| formula | symmetry | system | theory | work function [eV] |
|---|---|---|---|---|
| Sr3Zn2Sn2(100) surface | Immm | thickness t = 11.4 Å | r²SCAN | 3.25 |
| CeRuSn | C2/m | (001) surface, 19.2 Å film | r²SCAN | 4.13 |
| Zr3TaSe8 | - | neutral Se vacancy (site 1 of 4) in a sheet, cell size N_atoms = 36 | GGA-PBEsol | 5.10 |
| ZrAuAl2 | - | (001) thin film, thickness t ≈ 13 Å (ordered-cell indices) | optB88-vdW | 4.11 |
| ScCu3Ga2 | P63/mmc | (10-10) surface, 7.2 Å film | LDA | 4.62 |
| Ti5Rh4Pt(101) surface | P4/mmm | thickness t = 11.4 Å | HSE06 | 3.87 |
| V4AgS8(001) surface | I-4m2 | thickness t = 14.4 Å | r2SCAN+D3(BJ) | 5.73 |
| Cs2IrCl4Br2(100) surface | I4/mmm | thickness t = 3.7 Å | GGA-PBEsol | 5.80 |